K$_4$I$_3$Cl (Im$\bar{3}$m) | WC | hole conductivity effective mass (directional harmonic mean): 0.743 m₀